Computed values

PbTe (P63/mmc) by r2SCAN → elastic constant C33 75.98 GPa, elastic constant C44 35.55 GPa, Poisson's ratio (Hill average) 0.277, longitudinal speed of sound in a polycrystal 2.995 km/s, transverse speed of sound in a polycrystal 1.663 km/s, elastic Debye temperature 167.9 K [experimental value: PbTe (Fm-3m): Poisson's ratio = 0.26, Debye temperature = 136 K (from elastic constants, ultrasonic wave velocity); PbTe (NaCl type, Fm-3m): longitudinal speed of sound = 2900 m/s, transverse speed of sound = 1600 m/s]
Sc$_2$LaS$_3$ (P-3m1, no. 164) by PBEsol → elastic constant C33 148.6 GPa, elastic constant C44 85.69 GPa, Drude plasma energy (mean over directions) 5.431 eV, Drude plasma energy (in the basal plane) 5.276 eV, Drude plasma energy (along c) 5.727 eV, resistivity times mean free path, ρλ (mean over directions) 11.85 10⁻¹⁶ Ω m²
Zn$_2$PBr (P-4m2, no. 115) by PBEsol → elastic constant C33 61.38 GPa, elastic constant C44 24.99 GPa, Poisson's ratio (Hill average) 0.303, longitudinal speed of sound in a polycrystal 4.306 km/s, transverse speed of sound in a polycrystal 2.290 km/s, elastic Debye temperature 268.9 K
PtPdTe3S (P3m1) by r2SCAN+D3(BJ) → elastic constant C33 62.12 GPa, elastic constant C44 25.19 GPa, Poisson's ratio (Hill average) 0.288